First-principles data

Task: estimate the optB86b-vdW result for a film with its surfaces parallel to the (001) planes of Zr₂Ag (thickness ≈ 12 Å).
Answer: E_vac − E_F 3.9 eV

Q: What does r2SCAN+SOC give for the (100) face of Ru₅Rh₂ (space group #12) (thickness t = 4.4 Å)?
A: The E_vac − E_F is 4.7 eV.

Task: estimate the revPBE result for a (100) film of GeTe (about 12 Å thick, with Cd for the outermost Ge).
Answer: E_vac − E_F 4.4 eV

Task: estimate the DFT (PBE) result for the (100) face of ZrTaIr₂Si₂ (space group #31) (thickness t = 7.8 Å).
Answer: E_vac − E_F 4.5 eV

Q: What does DFT (PBE) give for the (010) face of MnCoP (space group #62) (thickness t = 6.9 Å)?
A: The E_vac − E_F is 4.5 eV.

Task: estimate the DFT-LDA result for the (100) face of marcasite-type ruthenium diarsenide (thickness t = 13.6 Å).
Answer: E_vac − E_F 5.0 eV

Task: estimate the optB88-vdW result for the (11-20) face of Sc₃InN₄ (space group #166) (thickness t = 4.9 Å).
Answer: E_vac − E_F 4.3 eV

Q: What does DFT (PBE) give for the (100) face of Pt₂GeSi (space group #51) (thickness t = 9.9 Å)?
A: The E_vac − E_F is 4.8 eV.

Task: estimate the DFT (PBE) result for a film with its surfaces parallel to the (001) planes of molybdenum disilicide (MoSi₂) (ca. 8 Å thick, outermost silicon exchanged for germanium).
Answer: E_vac − E_F 4.4 eV

Task: estimate the DFT (PBE) result for the (11-20) surface of Co3Ge2 (space group P-6m2) (3.9 Å film).
Answer: E_vac − E_F 4.7 eV

Q: What does HSE06 hybrid DFT give for the (010) face of Zr₄CrN₅ (space group #71) (thickness t = 9.0 Å) (remark: doubtful: this k-mesh is coarse for a metal)?
A: The E_vac − E_F is 2.0 eV.

Task: estimate the optB88-vdW result for a film with its surfaces parallel to the (010) planes of TiMo (~12 Å thick ({110} of the parent cubic lattice), outermost Ti replaced by Ni).
Answer: E_vac − E_F 4.0 eV